{"compound": "trigonal AgCu2Sn", "space_group": "P3m1", "method": "PW91", "computed E_gap [eV]": 0.00}
{"compound": "orthorhombic InAlPSb", "space_group": "Pmm2", "method": "r2SCAN", "computed E_gap [eV]": 0.61}
{"compound": "trigonal Cs4NbPtF12", "space_group": "P-3m1", "method": "PBE", "computed E_gap [eV]": 0.00}
{"compound": "orthorhombic Al3B4N6P", "space_group": "Imm2", "system": "+3% isotropic strain within the (100) plane", "method": "PBE", "computed E_gap [eV]": 0.00}